GaAs(110)-supported Al_4 cluster (bare support), most stable 3D or vertical isomer; r2SCAN+rVV10 (remark: may include a change of the surface itself); r_min(Al-Al) within the cluster: 2.51 angstrom; shortest distance to a surface As atom: 2.48 angstrom; Σm_Hirshfeld over the cluster atoms (spin only): 0.0 Bohr magnetons; E_adh (vs. isolated cluster at its as-adsorbed geometry, positive if bound): 5.38 eV
hydroxylated α-cristobalite SiO2(101) surface with a single-silanol density of 4.9 OH/nm², etch step (*O)3Si(OH) + HF(g) → (*O)2SiF(OH) + *OH (HF breaking the Si-O back bond, with a neighbouring group of the surface as the proton's relay), 1.63 nm² surface cell; r2SCAN+rVV10; Si-F separation at the saddle point (bond formed in the reaction): 1.79 angstrom; O-H distance at the transition state (a bond that the reaction forms, shorter of two): 1.00 Å; O-H distance at the transition state (a bond that the reaction forms, longer of two): 1.30 Å; F-H separation at the saddle point (bond broken in the reaction): 1.64 angstrom; O-H separation at the saddle point (bond broken in the reaction): 1.17 angstrom; Si-O separation at the saddle point (bond broken in the reaction): 1.77 angstrom
amorphous InGaZnO4, Zn atom (neighbours O at 1.93, 1.99, 2.02 and 2.04 Å; H at 1.67 Å; nearest metal In at 2.95 Å; 1.67 Å from the defect) at interstitial H (charge 0; as H on metal; nearest metals Zn at 1.7 Å, In at 1.9 Å, Ga at 2.8 Å, Zn at 2.8 Å and In at 2.9 Å); r2SCAN meta-GGA (remark: a learned potential made the glass; the structure isn't a minimum in HSE06; this form is never the stable one in HSE06); local s spin magnetization inside the PAW sphere: -0.008 electrons; p-orbital spin population in the atom's PAW sphere: -0.010 electrons; on-site d spin population (PAW sphere): 0.094 electrons
wurtzite aluminium nitride, Pd_Al center, neutral defect with 3 unpaired electrons, concentration 1 × 10²⁰ cm⁻³, directionally averaged; PBEsol (partly with r2SCAN force constants) + T-matrix and Boltzmann transport (remark: the same calculation in r2SCAN missed its lab check; leaves out scattering by the defect's spin or reorientation); κL at 200 K: 161 W/m·K; κL at 400 K: 98.4 W/m·K; κL at 600 K: 71.4 W/m·K
ZrO2 [Pca21], Rh on Zr's site; G0W0@r2SCAN + r2SCAN relaxation energies (remark: less sure for a partly filled d or f shell; the host's gap may be too narrow; not converged with the cell's size; not checked against measurements); (-/0) level relative to the valence band maximum: 2.07 eV; (2-/-) level relative to the valence band maximum: 3.64 eV; (3-/2-) level relative to the valence band maximum: 4.08 eV
bixbyite In2O3(111) ALD starting surface with 3.4 bridging hydroxyls (OH) per nm², reaction OH* + MeSO3H → O3SMe* + H2O (surface group's replacement), 1.78 nm² surface cell; HSE06-D3(BJ)//r2SCAN+rVV10 (remark: not checked against measurements; the product isn't quite the equation's); E(separated products) − E(separated reactants): -1.66 eV; pre-desorption reaction energy, from separated reactants to adsorbed products: -2.61 eV; energy needed to release the adsorbed product into the gas phase: 0.95 eV
cyclo[CH2CH2CH2CH2CH2] on the Si termination of tetragonal MoSi2(112); r2SCAN+rVV10//rev-vdW-DF2 (remark: the same calculation in rev-vdW-DF2 missed its lab check); adsorption energy E_ads (negative = bound): -0.44 eV; energy of formation from CH4(g) and H2(g): 3.49 eV
splitting of surface-bound BOC(CH3)(CHC(CH3)(O)) into surface-bound acac and one B adatom on the (111) face of Ni, acac: acetylacetonate; harmonic transition-state theory on optB88-vdW//rev-vdW-DF2 (remark: the same calculation in rev-vdW-DF2 missed its lab check on barriers); 200 °C forward rate constant, log10(k/s⁻¹): -5.1; 300 °C forward rate constant, log10(k/s⁻¹): -1.8; 400 °C forward rate constant, log10(k/s⁻¹): 0.4; log10 of the site-normalized backward rate constant in s⁻¹ at unit coverages, 300 °C: 7.8
[Sb(C3H2O4)(OH)(H2O)](aq) + H2O ⇌ [Sb(C3H2O4)(OH)2(H2O)]⁻(aq) + H⁺(aq), ligand, in any protonation state: malonate; ωB97M-V/SMD//B3LYP-D4 with no outer waters and a literature proton hydration energy (remark: this method missed its lab check; the method's mean absolute error on like measurements is 4.1 log units); acid ionization constant (pK_a) at 25 °C: 4.9; standard reaction Gibbs energy at 25 °C: 28.2 kJ/mol
Si(100)-2×1 surface saturated with H–Si–Si–NH2 dimers, all oriented the same way within a row, surface Si atom (bonded to N and 3 Si; 1.7 Å below the surface's top heavy atom; one of 4 alike); r2SCAN+rVV10; length of the Si–N bond: 1.74 angstrom; smallest bonded Si–Si distance: 2.36 angstrom; longest Si-Si bond distance: 2.42 angstrom
isolated system of one neutral chromium atom and one neutral arsenic atom, lowest electronic state found, relative to the separated-atom limit; scalar-relativistic PBE0 (remark: not checked against measurements); V(r = 1.2 Å): 42.53 eV; V(r = 1.3 Å): 27.06 eV; V(r = 1.4 Å): 16.95 eV; V(r = 1.5 Å): 10.16 eV; V(r = 1.6 Å): 5.666 eV; V(r = 1.8 Å): 0.847 eV
non-crystalline Al2O3 layer over a non-crystalline InGaZn4O7 underlayer, interstitial H (charge +1; 1.1 Å into the amorphous Al2O3 from the interface; nearest its centre are H at 0.0 Å, O at 1.0 Å and O at 1.9 Å) in a stack; PBEsol on HSE06 geometries (remark: atoms' shifts narrowly missed their lab check; one small model of the interface); defect-induced Al 2p core-level binding energy shift (initial-state approximation, single atom at 2.6 Å from the defect centre, higher-valued of 2 groups there): 0.79 eV; defect-induced initial-state ΔEB(O 1s) for one atom at a distance of 2.6 Å from the defect center: 0.42 eV; defect-induced chemical shift of the oxygen 1s binding energy (initial state, one atom, lower-valued of 2 environments at 2.7 Å from the defect centre): 0.26 eV; defect-induced O 1s core-level binding energy shift (initial-state approximation, single atom at 2.7 Å from the defect centre, higher-valued of 2 groups there): 0.47 eV; defect-induced initial-state ΔEB(Zn 2p) for one atom at a distance of 2.8 Å from the defect center: 0.37 eV; defect-induced initial-state ΔEB(Al 2p) for one atom at a distance of 2.9 Å from the defect center: 0.50 eV